Computed values

When atomic F adsorbed on Si-terminated MnP-type RhSi(011) (axes b < a < c) precovered with 10.1 F per nm² (lateral cell area: 1.58 nm²) is calculated with r2SCAN+rVV10//rev-vdW-DF2 (remark: the same calculation in rev-vdW-DF2 missed its lab check on clean surfaces; the surface itself rearranges; the layer has a lower arrangement that the search missed; may include a further rebuilding of the surface), the binding energy to the surface (negative if bound) is -4.82 eV. When an O atom (bonded to 2 In and 2 Zn; to 2 In and 3 Zn without the defect; 2.99 Å from the defect) at interstitial H (charge -1; as a hydroxyl; nearest metals Zn at 2.4 Å, Zn at 2.5 Å, In at 2.9 Å, Zn at 3.0 Å and In at 3.1 Å) in indium zinc oxide (amorphous, 1 In per 2 Zn) is calculated with r2SCAN (remark: such values missed their lab check; a learned potential made the glass; it may ionize in a larger cell; metals trap two of the electrons, and in HSE06 such forms are almost never as stable as charge +1; includes a lasting rearrangement of the glass), the nuclear quadrupole coupling constant C_Q of ¹⁷O is 3.08 MHz and the η (EFG) is 0.65. We ran HSE06 on a C dangling bond (backed by three C, a C on a Si site of the top layer) with added O near the interface of SiO2 on the polar faces of 4H-SiC (model 4) (1.1 Å from the SiO2/4H-SiC(0001) Si-face interface (interface 1), on the 4H-SiC side) (remark: one site in one model; the defect moves or rebonds away from this site; its depth differs with its charge) and found that its M_tot (spin) for charge state -1 is 0.00 μB, its shortest bond length of the O atom, to C, charge state -1 is 1.207 angstrom and its partial charge of the oxygen atom from intrinsic atomic orbitals, charge state -1 is -0.45 e. When the O(N)-Sc(Al) complex in 2H-AlN (charge 0, spin 1/2, about C1 symmetry, nucleus: Sc with 3 N at 2.02 to 2.13 Å and 1 O at 2.14 Å, part of the defect and with the most spin) is calculated with r2SCAN on HSE06 geometries (remark: transition-metal guests' couplings missed their lab check; the orbital term is left out, and may be large), the isotropic component of the ⁴⁵Sc hyperfine interaction is 123 MHz and the axial anisotropic part b of the scandium-45 hyperfine tensor (A∥ = a + 2b) is 36.0 MHz. When the Si(Hf)-W(Hf) complex in ZrHfO4 (Pc, no. 7) (polar o-phase, Hf/Zr on alternating (001) planes, q = +2, defect point group C1) is calculated with PBEsol at r2SCAN's lattice, the ⟨d(Si–O)⟩ (defect Si, 4 neighbors, 96-site cell, 1 k-point) is 1.677 angstrom. We ran HSE06 on r2SCAN geometries on a Ga atom (bonded to 4 O; 3.67 Å from the defect) at interstitial H (charge -1; as H on metal; nearest metals In at 1.7 Å, In at 2.7 Å, In at 2.9 Å, In at 3.3 Å and In at 3.4 Å) in indium gallium oxide (amorphous, 2 In per 1 Ga) (remark: such values missed their lab check; a learned potential made the glass; usually not the lowest form at this charge; includes a lasting rearrangement of the glass) and found that its C_Q (e²qQ/h) of ⁷¹Ga is 15.9 MHz. When a Si atom (bonded to 2 H and 2 N, and to N of the surface) of intact adsorbed SiH2(NEt2)2 on bare (0001)-oriented β-Si3N4 surface (adsorbed at an areal density of 0.67/nm²) is calculated with HSE06 ΔSCF on r2SCAN+rVV10 geometries (remark: its lab check passed, but had no case like this; the surface is metastable, as it has a lower form; partly dissociated, with a bond stretched by over 18%; at best metastable, as a reacted form is lower), the BE(Si 2p3/2) relative to E_vac of the surface prior to adsorption (single-line experimental calibration) is 106.81 eV and the Si 2p3/2 chemical shift referenced to the substrate's own Si 2p3/2 line is 0.00 eV. When SiH2Br2* → SiH2Br* + Br* on the Si-terminated Mo5Si3(110) surface is calculated with r2SCAN+rVV10//rev-vdW-DF2 (remark: the same calculation in rev-vdW-DF2 missed its lab check; it probably has a faster way to split), the forward barrier E_a,fwd, referenced to the adsorbed reactant is 0.76 eV and the saddle-point energy with respect to the gaseous reactant is -0.83 eV. When Ir on Si's site in 4H-SiC (P63mc) (4H polytype, charge -2, spin 3/2, on the hexagonal site of Si, about C3v symmetry) is calculated with DD-PBE0 on HSE06 geometries, the sum of C atomic spin populations is 1.13 electrons, the sum of Ir atomic spin populations is 1.20 electrons and the sum of Si atomic spin populations is 0.67 electrons. When adsorbed Si3H8 splitting into adsorbed SiH3SiH2 and adsorbed SiH3 on the Si-terminated (10-12) facet of TaSi2, precovered with 7.9 CH3 nm⁻² (lateral cell area: 1.53 nm²) is calculated with optB88-vdW//rev-vdW-DF2 (remark: the same calculation in rev-vdW-DF2 missed its lab check on clean surfaces' barriers; the layer has a lower arrangement that the search missed; the surface itself rearranges; counts from the reactant's rearranged layer; the top may be too high, as its layer is in a higher form than the reactant's; any barrier to entering the layer is left out; further bonds break past the saddle), the saddle-point energy with respect to the gaseous reactant is 0.76 eV. When the reaction Ge2H6(g) → Ge2H5* + H* (dissociative adsorption) at the two atoms of the upper terrace's last dimer (bare Si and bare Si) on clean Si(001)-2×1 with rebonded SB steps (4.73 nm² cell) is calculated with transition-state theory on RPBE//r2SCAN+rVV10 (remark: r2SCAN+rVV10 missed its lab check on barriers; the steps were kept buckled, though a level form with spins is lower in some methods), the log10 of the reaction rate per free site in s⁻¹ from the gas at 1 Torr and 400 °C is -0.7, the log10 of the reaction rate per free site in s⁻¹ from the gas at 1 Torr and 600 °C is -0.2, the log10 of the reaction rate per free site in s⁻¹ from the gas at 1 Torr and 800 °C is 0.2 and the log10 of the reaction rate per free site in s⁻¹ from the gas at 1 Torr and 1000 °C is 0.5. We ran r2SCAN molecular dynamics on the recoil ejection of MoCl from the surface of clean Mo(110) + 3.6 Cl/nm² (MoCl with its shared ligands kicked outward normal to the surface, its Mo bonded to 10 surface Mo atoms and its Cl atoms making 2 bonds to surface Mo, Mo 1.92 Å under the uppermost atom, 0.84 nm², 0 K, one run at 9.604 eV recoil) and found that its MoCl center-of-mass kinetic energy along the surface normal at 15.01 fs is 8.38 eV, its MoCl center-of-mass kinetic energy along the surface normal at 30.72 fs is 6.68 eV, its MoCl center-of-mass kinetic energy along the surface normal at 48.08 fs is 5.14 eV, its MoCl center-of-mass kinetic energy along the surface normal at 64.49 fs is 4.13 eV, its MoCl center-of-mass kinetic energy along the surface normal at 86.3 fs is 3.03 eV and its MoCl center-of-mass kinetic energy along the surface normal at 113.36 fs is 2.04 eV. We ran r2SCAN ΔSCF on r2SCAN+rVV10 geometries on an O atom (in O4Ru; bonded to Ru; one of 2 alike) of reacted RuO4 (turned into CH3O4Ru (with CH3 from the slab, on Si)) on α-cristobalite SiO2(101) with 4.9 Si-CH3 per nm² (coverage 0.61 per nm²) (remark: not checked against measurements; other products may be lower) and found that its ΔBE_initial(O 1s) vs. O bonded to Ru in RuO4(g) is -1.02 eV. When the Ga_Ti defect 5.1 Å beneath the Si/Ti-terminated (0001) surface of Ti5Si3 is calculated with r2SCAN+rVV10 on rescaled rev-vdW-DF2 geometries (remark: the same calculation in rev-vdW-DF2 missed its lab check on pure metals; the slab may have a lower magnetic state), the formation energy of substitutional Ga at the Ti site relative to GaH3(g) − 3/2 H2(g) and Ti(s) is 0.38 eV. When acac_ad + HCOOH_ad → Hacac_ad + HCOO_ad on the (100) surface of Ir (Hacac: acetylacetone (enol), acac: acetylacetonate) is calculated with rev-vdW-DF2 (remark: this method missed its lab check; the barrier may be too low, as DFT didn't follow the whole path; a lower minimum lies just before the saddle), the reaction barrier referenced to the separately adsorbed reactants is 0.05 eV. When a missing oxygen atom with 2 added hydrogen atoms near the interface of o-Hf0.5Zr0.5O2(100) on a-SiO2 (5.9 Å deep in the o-phase Hf0.5Zr0.5O2, relative to interface 1) is calculated with HSE06 (remark: one site in one model; this method missed its lab check), the isotropic H-1 hyperfine coupling constant of the atom with the largest spin density, charge state +1 is 359.9 MHz. We ran rev-vdW-DF2 on S in place of one Si atom 0.5 Å below the Si/Ti-terminated C54-TiSi2(131) surface (axes a < b < c) (remark: this method missed its lab check on pure metals; run without spin, though it may be magnetic) and found that its reaction energy for substituting S for Si, consuming H2S(g) and releasing H2(g) and Si(s) is -0.98 eV and its energy change on moving the impurity to this site from an equivalent site 4.6 Å below the surface is -0.57 eV. We ran r2SCAN ΔSCF on r2SCAN+rVV10 geometries on a Zn atom (in C2H5Zn; bonded to C, and to 2 O of the surface) of the adsorbed product of the step O-H* + ZnEt2 → O-ZnEt* + C2H6 on a-HfO2 (6.7 OH/nm²) (adsorbed at an areal density of 0.84/nm²) (remark: not checked against measurements; one small patch, and a learned potential made the glass; the product may have lower forms) and found that its Zn 2p3/2 binding energy shift with respect to the Zn atom bonded to 2 C in ZnEt2 vapour is -1.95 eV, its initial-state part of the Zn 2p3/2 shift (relative to Zn bonded to 2 C in gaseous ZnEt2) is -1.09 eV and its final-state (screening) part of the Zn 2p3/2 shift (relative to Zn bonded to 2 C in gaseous ZnEt2) is -0.86 eV. We ran r2SCAN+rVV10 on vacancy-compensated Ga-doped Pca2₁ Hf0.25Zr0.75O2, Ga on 12.5% of cation sites and vacancies on 3.12% of O sites (stress-free, one Zr21Hf7Ga4O62 SQS, monodomain, 1 = long axis, 3 = polarization direction with fluorite as the nonpolar reference) (remark: not checked against measurements; the polar phase is strongly distorted) and found that its piezoelectric tensor element e33 is -1.43 C/m², its piezoelectric tensor element e31 is -0.91 C/m², its piezoelectric tensor element e32 is -1.97 C/m², its piezoelectric tensor element e15 is -0.09 C/m² and its piezoelectric tensor element e24 is 0.93 C/m². When the band of the antisymmetric C-H stretch of CH3 bonded to N (the lower in wavenumber of 2 such; 4 modes per cell) at the reacting site after the step Ti(NMe2)4 → Ti(NMe2)3* + NMe2* on p(2×2)-O on Ru(0001) at a quarter monolayer in hcp hollows (A_cell = 1.0 nm²) is calculated with PBEsol (remark: such values missed their lab check in r2SCAN+rVV10; the product may have lower forms), the ω_harm (intensity-weighted mean) is 2900 cm^-1. We ran r2SCAN on the F(O)-Ti(Hf) complex in zircon-type HfSiO4 (most stable geometry for each charge state) (remark: the supercell may bias an open shell's anisotropy; not checked against measurements) and found that its minimum eigenvalue of the elastic dipole tensor P(q = -1), electron chemical potential at the VBM (positive for a defect that expands the host) is 4.9 eV, its middle eigenvalue of the elastic dipole tensor, charge state -1, E_F at the valence band maximum (positive for lattice expansion) is 6.9 eV and its largest elastic dipole eigenvalue at charge -1, Fermi energy at the valence-band maximum (positive if the lattice expands) is 11.9 eV. When an O atom (neighbours Ga at 1.79 Å (which has 4 O), Ga at 1.82 Å (5 O); 3.53 Å from the defect) at an O vacancy with one H 3.0 Å away (charge -1; as H on metal; the missing O was bonded to 2 Ga and 2 Zn; the metals nearest to the vacant site are Ga at 1.1 Å, Ga at 1.7 Å, Zn at 2.5 Å, Ga at 3.2 Å and Zn at 3.4 Å) in gallium zinc oxide (amorphous, 2 Ga per 1 Zn) is calculated with HSE06 on r2SCAN geometries (remark: such values missed their lab check; a learned potential made the glass; metals trap two of the electrons; includes a lasting rearrangement of the glass), the nuclear quadrupole coupling constant C_Q of ¹⁷O is -4.85 MHz and the η (EFG) is 0.74. We ran HSE06 on an O vacancy near the o-Hf0.5Zr0.5O2(100)/a-Al2O3 interface (2.1 Å into orthorhombic Hf0.5Zr0.5O2 from interface 2, site bonded to 1 Hf + 2 Zr) (remark: one site in one model) and found that its M_tot (spin) for charge state 0 is 0.00 μB and its smallest Zr-Zr interatomic distance across the vacant site (charge state 0) is 3.40 angstrom. We ran HSE06 ΔSCF on r2SCAN+rVV10 geometries on a C atom (bonded to 3 H and C) of intact adsorbed EtCOOH on hydroxylated anatase TiO2(001) slab with 4.7 terminally bound OH per nm² of surface (adsorbed at an areal density of 0.78/nm²) (remark: the real surface's full reconstruction is left out) and found that its BE(C 1s) relative to E_vac of the surface prior to adsorption (single-line experimental calibration) is 290.41 eV.